| compound | case | theory | shortest Fe–O bond length, q = -1 [Å] | off-centre displacement of the Fe atom at charge -1 [Å] | shortest Fe–O bond length, q = -2 [Å] | off-centre displacement of the Fe atom at charge -2 [Å] | shortest Fe–O bond length, q = -3 [Å] | off-centre displacement of the Fe atom at charge -3 [Å] |
|---|---|---|---|---|---|---|---|---|
| α-BeO | Fe_Be defect | hybrid DFT (HSE06) | 1.96 | 0.02 | 1.95 | 0.21 | 1.89 | 0.32 |